DFT results

Calculations on the reaction CH3CH2I* → C2H5* + I* on Ru(0001) precovered with 1.9 chd per nm² (1.59 nm² cell, chd: 1,3-cyclohexadiene) with r2SCAN+rVV10//rev-vdW-DF2 (remark: the same calculation in rev-vdW-DF2 missed its lab check on clean surfaces' barriers; any barrier to entering the layer is left out; further bonds break past the saddle) yield an E_TS − E(gas-phase reactant) of -1.10 eV. Calculations on NH3* dissociation into NH2* + H* on the Mo(110) surface at an acac coverage of 2.3 nm⁻² (1.75 nm² cell, acac: acetylacetonate) with rev-vdW-DF2 (remark: this method missed its lab check on clean surfaces' barriers; the layer has a lower arrangement that the search missed; any barrier to entering the layer is left out) yield an E_TS − E(gas-phase reactant) of -0.25 eV.